I-adsorbed Au(100) (θ = 11.9 I/nm², initially adsorbate-free surface), removal of one surface atom as AuI3(g), periodic surface cell, 1.34 nm² in area by rev-vdW-DF2//r2SCAN+rVV10 (remark: not checked against measurements; a lower structure may exist; a rebuilt layer, which a real surface needn't reach; an upper bound) -> ΔE_removal at the most favorable site found, with any ligands drawn from the surface 2.16 eV
mixed Br/F-terminated Si(100)-(2×1), made from the one-Br-per-dimer-atom surface by replacing 1.7 Br per nm² with F, removal of one surface atom as SiF(g), periodic surface cell, 1.18 nm² in area by rev-vdW-DF2//r2SCAN+rVV10 (remark: not checked against measurements; an upper bound) -> ΔE_removal at the most favorable site found, with any ligands drawn from the surface 5.64 eV
Cl/O/W(110) (14.2 Cl nm⁻² adsorbed after ½ ML O in threefold hollows with 2×1 order), removal of one surface atom as WCl3(g), periodic surface cell, 1.13 nm² in area by r2SCAN+rVV10 (remark: not checked against measurements; a rebuilt layer, which a real surface needn't reach; an upper bound) -> ΔE_removal at the most favorable site found, with any ligands drawn from the surface 2.57 eV
H-capped Ge(111) (H:Ge = 1:1 in the top layer) carrying 0.8 adsorbed O per nm², removal of one surface atom as Ge(g), periodic surface cell, 1.25 nm² in area by rev-vdW-DF2//r2SCAN+rVV10 (remark: not checked against measurements; an upper bound) -> ΔE_removal at the most favorable site found, with any ligands drawn from the surface 5.41 eV
(112̄0) face of 4H-SiC, initially bare, after uptake of 14.9 Cl per square nanometre, removal of one surface atom as SiCl4(g), periodic surface cell, 1.07 nm² in area by RPBE//r2SCAN+rVV10 (remark: not checked against measurements; a rebuilt layer, which a real surface needn't reach; an upper bound) -> ΔE_removal at the most favorable site found, with any ligands drawn from the surface -0.96 eV
GaN(0001) carrying 0.75 F per outermost Ga atom, with 1.9 N/nm² each replaced by 3 F, removal of one surface atom as GaF3(g), periodic surface cell, 1.05 nm² in area by HSE06//r2SCAN+rVV10 (remark: not checked against measurements; an upper bound; the polar slab has an unscreened field) -> ΔE_removal at the most favorable site found, with any ligands drawn from the surface 3.74 eV
tetragonal SrTiO₃(001) (TiO₂ termination), clean at the outset, carrying 5.0 adsorbed HBr per nm², removal of one surface atom as H2O(g), periodic surface cell, 1.21 nm² in area by HSE06//r2SCAN+rVV10 (remark: not checked against measurements; a rebuilt layer, which a real surface needn't reach; an upper bound) -> ΔE_removal at the most favorable site found, with any ligands drawn from the surface 1.10 eV
diamond(111), with one H on each top C atom, after adsorbing 1.1 HF per nm², removal of one surface atom as CF(g), 0.88 nm² cell by HSE06//r2SCAN+rVV10 (remark: not checked against measurements; a rebuilt layer, which a real surface needn't reach; an upper bound; this coverage is unstable against its neighbours, or a lower structure was missed) -> ΔE_removal at the most favorable site found, with any ligands drawn from the surface 8.87 eV
rearranged form of bare C54-TiSi2(001), after adsorbing 11.5 I per nm², removal of one surface atom as TiI(g), 1.57 nm² cell by rev-vdW-DF2//r2SCAN+rVV10 (remark: not checked against measurements; a rebuilt layer, which a real surface needn't reach; an upper bound) -> ΔE_removal at the most favorable site found, with any ligands drawn from the surface 6.09 eV
restructured fluorinated hexagonal La₂O₃(0001) bearing F, with 3.3 O per nm² each replaced by 2 F, removal of one surface atom as LaF3(g), periodic surface cell, 1.20 nm² in area by HSE06//r2SCAN+rVV10 (remark: not checked against measurements; a rebuilt layer, which a real surface needn't reach; an upper bound; the slab may be too thin) -> ΔE_removal at the most favorable site found, with any ligands drawn from the surface 3.91 eV
S-adsorbed Ir(100) (θ = 13.6 S/nm², initially adsorbate-free surface), removal of one surface atom as Ir(g), periodic surface cell, 1.18 nm² in area by RPBE//r2SCAN+rVV10 (remark: not checked against measurements; a rebuilt layer, which a real surface needn't reach; an upper bound) -> ΔE_removal at the most favorable site found, with any ligands drawn from the surface 6.33 eV
Br-adsorbed Mo(211) (θ = 2.1 Br/nm², initially adsorbate-free surface), removal of one surface atom as Mo(g), periodic surface cell, 0.97 nm² in area by rev-vdW-DF2//r2SCAN+rVV10 (remark: not checked against measurements; an upper bound; its electronic state is in doubt; r2SCAN+rVV10's magnetism here may be an artefact) -> ΔE_removal at the most favorable site found, with any ligands drawn from the surface 7.81 eV
initially bare GaAs(110), after adsorbing 0.7 O per nm², removal of one surface atom as GaO(g), 1.35 nm² cell by r2SCAN+rVV10 (remark: not checked against measurements; a rebuilt layer, which a real surface needn't reach; an upper bound) -> ΔE_removal at the most favorable site found, with any ligands drawn from the surface 6.55 eV